When RuCo3NiAg3 in P1 is calculated with HSE06, the computed band gap is 0.0 eV.

We ran sX-LDA on the (100) surface of Sr3AsBi in Pmmn (9.6 Å film) and found that its electron affinity is 3.7 eV.

We ran B3LYP on a neutral O vacancy (next to 1 Ge and 2 Si) in GeSiO4 in P-421m (24-atom cell) and found that its computed widest gap near the Fermi level is 4.189 eV and its computed gap between filled and empty levels is 4.189 eV.

When the (100) surface of Mg5Zr4 in I4/mmm (9.8 Å film) is calculated with r2SCAN, the computed band gap is 0.0 eV.

We ran PBEsol on the (010) face of SnGeTe₂ in Cm, no. 8 (film 4.3 angstroms in thickness) and found that its surface energy is 0.3 J/m2.

When a neutral Bᵢ center in Ga₂Ni₂Ba in Cmcm, no. 63 (calculated in a cell of 30 atoms) is calculated with PBEsol, the density of states within about 0.4 eV of the Fermi level is 0.612 states/eV per atom.

We ran PET-OMat-S (machine-learned potential) on Co₃Hf₂Sc₂ in R3̄m, no. 166 and found that its bulk modulus is 117 GPa.

When a Mn_Ta center in Cr₂Ta in Fd3̄m, no. 227 (sublattice concentration 1/8) is calculated with r2SCAN, the density of states within about 0.4 eV of the Fermi level is 0.781 states/eV per atom, the spin polarisation near the Fermi level is 6.98 %, the net spin moment of the cell is 4.613 μB and the largest spin moment on one atom is 3.682 μB.

When NbRbI₅Cl in P1, no. 1 is calculated with PBEsol, the highest zone-centre vibration of the computed cell is 314.1 cm⁻¹ and the energy of mixing from RbNbCl6 and RbNbI6 in the R-3 structure is 9.927 meV/atom.

When the (112̄0) face of Al₂AgAu₂Sr in P3̄m1, no. 164 (film 8.8 angstroms in thickness) is calculated with HSE06, the density of states within about 0.2 eV of the Fermi level is 0.320 states/eV per atom.

When a slab cut parallel to the (110) plane of Co₅Ir₄ (≈11-Å-thick layer, film plane {100} in the underlying cubic frame, outermost Co exchanged for Ni) is calculated with PBEsol, the magnetic moment is 0.5 μB/atom.

We ran r2SCAN on the (010) face of TaInBaO₅ in C2/c, no. 15 (film 9.7 angstroms in thickness) and found that its electron affinity is 4.1 eV.

When a Se_S center (site 1 of 2) in Y₄CS₃ in I4/mmm, no. 139 (sublattice concentration 1/12) is calculated with PBEsol, the substitution energy is 0.7 eV.

When the (100) face of Ca₂MgSbBi in Cmc2₁, no. 36 (film 9.4 angstroms in thickness) is calculated with N12-SX, the electron affinity is 3.0 eV.

When AlCa₃O in Pm3̄m, no. 221 is calculated with PET-OMat-S (machine-learned potential), the volume is 23 Å³/atom.

When a neutral V_Sb center (site 3 of 3) in AlIn₄P₂Sb₃ in P1, no. 1 (calculated in a cell of 30 atoms) is calculated with r2SCAN, the mean outward shift of the defect site's first shell of neighbours is -0.433 Å and the largest shift of a host atom is 0.818 Å.